## trigonal Ca3O9TiZr2 (#158), gap: HSE06
the Bethe-Salpeter equation (on r2SCAN's bands, from HSE06's gap) results
E_opt (lowest bright exciton, band gap from HSE06): 4.41 eV

## tetragonal Cl3K2Tl (#123), gap: HSE06
the Bethe-Salpeter equation (on r2SCAN's bands, from HSE06's gap) results
E_opt (lowest bright exciton, band gap from HSE06): 4.12 eV

## tetragonal Cl9PTe (#85), gap: HSE06
the Bethe-Salpeter equation (on r2SCAN's bands, from HSE06's gap) results
E_opt (lowest bright exciton, band gap from HSE06): 1.39 eV

## tetragonal CaO4W (#88), gap: HSE06
the Bethe-Salpeter equation (on r2SCAN's bands, from HSE06's gap) results
E_opt (lowest bright exciton, band gap from HSE06): 4.47 eV